MACE-MPA-0 (machine-learned potential) run on 3R-silver indium oxide finished: lowest optical phonon at the zone centre (negative if imaginary) = 74.25 cm⁻¹
PET-OMat-S (machine-learned potential) run on Mg3Cd3Se5Te in No. 156 finished: lowest optical phonon at the zone centre (negative if imaginary) = 10.31 cm⁻¹
PET-MAD-S 1.6 (machine-learned potential) run on barium bismuth sulfide BaBi2S4 in No. 63 finished: lowest optical phonon at the zone centre (negative if imaginary) = -35.22 cm⁻¹
GGA-PBEsol run on Nb-Co-Mo compound NbCo4Mo in No. 12 finished: lowest optical phonon at the zone centre (negative if imaginary) = 123.3 cm⁻¹
PET-MAD-S 1.6 (machine-learned potential) run on niobium cadmium gallium carbide Nb4CdGaC2 in No. 187 finished: lowest optical phonon at the zone centre (negative if imaginary) = 69.32 cm⁻¹
GGA-PBEsol run on Nb-Mo-Ir compound Nb2MoIr in No. 123 finished: lowest optical phonon at the zone centre (negative if imaginary) = 126.0 cm⁻¹
rVV10 run on C7H7N5O2S in No. 2, under an applied pressure of 6 GPa finished: lowest optical phonon at the zone centre (negative if imaginary) = 71.12 cm⁻¹
SevenNet-l3i5 (machine-learned potential) run on Pt-Co-Ga compound PtCo3Ga4 in No. 146 finished: lowest optical phonon at the zone centre (negative if imaginary) = 90.21 cm⁻¹
PET-OMat-S (machine-learned potential) run on La2RhPdB2N2 in No. 115 finished: lowest optical phonon at the zone centre (negative if imaginary) = 101.1 cm⁻¹
HSE run on Cr-W-Co compound Cr2WCo5 in No. 65 (remark: doubtful: the cell isn't fully relaxed) finished: lowest optical phonon at the zone centre (negative if imaginary) = -310.0 cm⁻¹
GGA-PBEsol run on C6H28N6S6Ge2 in No. 2, lattice fixed to that of C6H28N6S6Sn2 finished: lowest optical phonon at the zone centre (negative if imaginary) = 41.40 cm⁻¹, mean electronic relative permittivity = 3.323, long-wavelength refractive index (mean over directions) = 1.823
MEAM (force field) run on Ti-Ni compound Ti7Ni6 in No. 166 finished: lowest optical phonon at the zone centre (negative if imaginary) = 86.79 cm⁻¹
EAM (force field) run on Ni-Ag-Cu compound Ni2AgCu4 in No. 44 finished: lowest optical phonon at the zone centre (negative if imaginary) = 59.39 cm⁻¹
MACE-MPA-0 (machine-learned potential) run on Cr-Fe-Cu compound CrFe2Cu in No. 139 finished: lowest optical phonon at the zone centre (negative if imaginary) = 174.4 cm⁻¹
PET-OMat-S (machine-learned potential) run on LiPtNiGa in F-43m finished: lowest optical phonon at the zone centre (negative if imaginary) = 142.9 cm⁻¹
SevenNet-l3i5 (machine-learned potential) run on TiTa2SiC4 in No. 160 finished: lowest optical phonon at the zone centre (negative if imaginary) = 76.35 cm⁻¹
PET-OMAD-S (machine-learned potential) run on hafnium zirconium carbide Hf2Zr7C6 in No. 1 finished: lowest optical phonon at the zone centre (negative if imaginary) = 102.4 cm⁻¹
GGA-PBEsol run on nickel silver oxide NiAg3O6 in No. 65 finished: lowest optical phonon at the zone centre (negative if imaginary) = 62.94 cm⁻¹
PET-OMat-S (machine-learned potential) run on Nb-In compound Nb15In in No. 221 finished: lowest optical phonon at the zone centre (negative if imaginary) = 88.09 cm⁻¹
BEEF-vdW run on TlHCl2 in No. 11 (remark: doubtful: it relaxed to a cell whose proportions differ from the given one's by over 8%) finished: lowest optical phonon at the zone centre (negative if imaginary) = 20.03 cm⁻¹
SevenNet-l3i5 (machine-learned potential) run on Ti-Co-Ag-In compound Ti4Co2AgIn4 in No. 10 finished: lowest optical phonon at the zone centre (negative if imaginary) = 44.36 cm⁻¹
GGA-PBEsol run on Cu2ZnGeS2Te2 in No. 5 finished: lowest optical phonon at the zone centre (negative if imaginary) = 62.13 cm⁻¹
MACE-MPA-0+D3(BJ) (machine-learned potential) run on hafnium palladium oxide HfPd2O6 in No. 162 finished: lowest optical phonon at the zone centre (negative if imaginary) = 147.3 cm⁻¹
rVV10 run on C13H16Ru in No. 2, under an applied pressure of 6 GPa finished: lowest optical phonon at the zone centre (negative if imaginary) = 65.03 cm⁻¹